Formula	System	Theory	Remark	Result
amorphous multicomponent oxide with In, Ga and Zn cations in a mole ratio of 5:1:6	Zn atom (bonded to 5 O; 2.80 Å from the defect) at an O vacancy holding one H (charge +1; as H on metal; the missing O was bonded to 1 In and 2 Zn; nearest metals Zn at 1.9 Å, Zn at 2.0 Å, In at 2.3 Å, Zn at 2.8 Å and Zn at 3.1 Å)	HSE06 on r²SCAN geometries	such values missed their lab check; a learned potential made the glass; includes a lasting rearrangement of the glass; the sign means little, as η is near 1	⁶⁷Zn quadrupolar coupling constant C_Q -23.1 MHz
amorphous In-Ga oxide (In:Ga = 3:1)	Ga atom (neighbours O at 1.82, 1.82 and 1.95 Å; nearest metal In at 3.05 Å; 1.74 Å from the defect) with the most spin in its sphere at an O vacancy (charge +1; the missing O was bonded to 2 In and 1 Ga; nearest metals Ga at 1.7 Å, In at 2.3 Å, In at 2.4 Å, In at 3.1 Å and Ga at 3.5 Å)	LAK on r²SCAN geometries	a learned potential made the glass; this form is never the stable one in HSE06	l = 0 component of the spin population in the atom's PAW augmentation sphere 0.093 electrons; spin-up minus spin-down p occupancy of the atom's PAW sphere 0.107 electrons; atomic d spin population ρd within the PAW radius 0.006 electrons